- NaVO₂ [R-3m, rhombohedral], element: O, face: (1 0 -1): r2SCAN+U energy of a vacancy of O in a face 5.85 eV
- olivine-type CaCoGeO₄: r2SCAN+U energy of a vacancy of O in a face 3.80 eV
- perovskite SmVO₃: r2SCAN+U energy of a vacancy of O in a face 5.59 eV
- melilite-type Ca₂ZnSi₂O₇: r²SCAN energy of a vacancy of O in a face 5.28 eV
- V2Mo2O11 [R-3m]: r2SCAN+U energy of a vacancy of O in a face 2.74 eV
- α-gadolinium molybdate: r2SCAN+U energy of a vacancy of O in a face 3.69 eV
- SrNiTeO₆ [P312, trigonal]: r2SCAN+U energy of a vacancy of O in a face -0.26 eV
- Y₃VO₆ [R-3, rhombohedral]: r2SCAN+U energy of a vacancy of O in a face 6.00 eV
- orthorhombic Ca₃Mn₂O₇ [Cmc2₁, orthorhombic], element: O: r²SCAN energy of a vacancy of O in a face 3.15 eV
- BiCoO(PO4) [P21/c]: r2SCAN+U energy of a vacancy of O in a face 3.78 eV
- Y₃WO₇ [Cmcm, orthorhombic]: r2SCAN+U energy of a vacancy of O in a face 4.94 eV
- tribarium silicate (Ba₃SiO₅) [I4/mcm, tetragonal]: r²SCAN energy of a vacancy of O in a face 5.82 eV